RPBE ΔSCF on r2SCAN+rVV10 geometries run on clean Ru(0001) surface, S atom (in C6H5S; bonded to C, and to 2 Ru of the surface) of reacted PhSH (split into C6H5S (on Ru) and H (on Ru)), coverage 0.99 per nm² (remark: its lab check passed, but had no case like this; other products may be lower) finished: S 2p3/2 core-level binding energy relative to EF (calibrated against one experimental peak) = 162.45 eV
PBEsol ΔSCF on r2SCAN+rVV10 geometries run on Mo(110) with one threefold-site O atom per two top-layer Mo atoms (2×1 periodicity), S atom (in C2H5S; bonded to C, and to 3 Mo of the surface) of reacted EtSH (split into C2H5S (on Mo) and H (on Mo)), coverage 0.89 per nm² (remark: its lab check passed, but had no case like this; other products may be lower) finished: S 2p3/2 core-level binding energy relative to EF (calibrated against one experimental peak) = 162.39 eV
r2SCAN ΔSCF on r2SCAN+rVV10 geometries run on hydroxylated (-111) surface of monoclinic HfO2 with 2.3 terminal and 2.3 bridging OH groups per nm², S atom (bonded to 3 O and C) of intact adsorbed MeSO3H, coverage 0.76 per nm² (remark: its lab check passed, but had no case like this; at best metastable, as a reacted form is lower) finished: binding energy Eb of the sulfur 2p3/2 level with respect to the vacuum level of the surface without adsorbates (calibrated to one measured line) = 175.13 eV
r2SCAN ΔSCF on r2SCAN+rVV10 geometries run on (2×1)-reconstructed Si(100) surface with each dimer atom capped by one H, S atom (in F4S, which has no bond to the surface; bonded to 4 F) of reacted SF6 (split into F4S (with no bond to the surface) and 2 × F (on Si)), coverage 0.85 per nm² (remark: its lab check passed, but had no case like this; other products may be lower; less sure, as electrons probably drifted into a level that the hole pulls down; a charge-transfer final state, so the main line may lie higher) finished: binding energy Eb of the sulfur 2p3/2 level with respect to the vacuum level of the surface without adsorbates (calibrated to one measured line) = 174.04 eV
RPBE ΔSCF on r2SCAN+rVV10 geometries run on clean Rh(111) surface, S atom (bonded to 2 H, and to 2 Rh of the surface) of intact adsorbed H2S, coverage 1.01 per nm² (remark: at best metastable, as a reacted form is lower) finished: S 2p3/2 core-level binding energy relative to EF (calibrated against one experimental peak) = 164.15 eV
PBEsol ΔSCF on r2SCAN+rVV10 geometries run on α-cristobalite SiO2(101) with 4.9 single silanols per nm², S atom (in Cl3HMoS; bonded to H and Mo) of the adsorbed product of the step O-MoCl4* + H2S → O-MoCl3(SH)* + HCl (earlier: MoCl5 binds at O-H and loses Cl as HCl), coverage 0.61 per nm² (remark: its lab check passed, but had no case like this; the product may have lower forms) finished: binding energy Eb of the sulfur 2p3/2 level with respect to the vacuum level of the surface without adsorbates (calibrated to one measured line) = 168.95 eV
RPBE ΔSCF on r2SCAN+rVV10 geometries run on O-terminated TiN(111) (1 ML of O on the sites of the next N layer, with H on one third of the O atoms), S atom (in F4S, which has no bond to the surface; bonded to 4 F) of reacted SF6 (split into F4S (with no bond to the surface) and 2 × F (on Ti)), coverage 1.08 per nm² (remark: its lab check passed, but had no case like this; an idealized termination; other products may be lower; a charge-transfer final state, so the main line may lie higher) finished: S 2p3/2 core-level binding energy relative to EF (calibrated against one experimental peak) = 168.15 eV
PBEsol ΔSCF on r2SCAN+rVV10 geometries run on bare RuAl(110), S atom (bonded to 2 H, and to 2 Ru of the surface) of intact adsorbed H2S, coverage 1.00 per nm² (remark: its lab check passed, but had no case like this; at best metastable, as a reacted form is lower) finished: S 2p3/2 core-level binding energy relative to EF (calibrated against one experimental peak) = 164.23 eV
PBEsol ΔSCF on r2SCAN+rVV10 geometries run on bare Ir(111), S atom (bonded to 3 Ir of the surface) of reacted H2S (split into S (on Ir) and 2 × H (on Ir)), coverage 0.98 per nm² (remark: other products may be lower) finished: S 2p3/2 core-level binding energy relative to EF (calibrated against one experimental peak) = 162.26 eV